With binary-encounter-Bethe (BEB) theory on Hartree-Fock orbitals with an ωB97M-V threshold, we obtain for gaseous GeMe2Et (name: ethyldimethylgermanium) (remark: not checked against measurements) a Maxwellian EII rate coefficient at kT_e = 2 eV of 7.7e-16 m³/s, a Maxwellian EII rate coefficient at kT_e = 3 eV of 4.4e-15 m³/s, a Maxwellian EII rate coefficient at kT_e = 5 eV of 2.4e-14 m³/s and a Maxwellian EII rate coefficient at kT_e = 10 eV of 1.1e-13 m³/s.

With RPBE on r2SCAN geometries, we obtain for slip along [001] on the (110) plane of RhAl (rhodium aluminide) (space group Pm-3m, no. 221) (3% tensile strain normal to the plane, including the work done against the constant normal stress) (remark: not checked against measurements) an unstable stacking fault energy γ_usf with relaxation only normal to the slip plane of 965 mJ/m².